We ran ωB97M-V/SMD//B3LYP-D4 on the first transition state for hydrolysis of the Si-O bond of the SiO$_2$ cluster model Si(OH)$_3$-OSiH$_3$ in aqueous solution (6 further explicit waters, in pure water, associative path; at this point: Si-O forms and H transfer) and found that its Si-O WBO (bond to leaving group) is 0.54, its IAO net charge q(Si) of the central atom is 1.86 e, its IAO charge on the leaving O is -1.01 e and its forming-bond Si–O Wiberg index is 0.47.